When Au3AgBa4Sb4 [C2] is calculated with MS-PBEl (remark: doubtful: it includes the strain energy of another functional's geometry), the mixing enthalpy with respect to I41md BaAgSb and I41md BaAuSb is 1.133 meV atom⁻¹.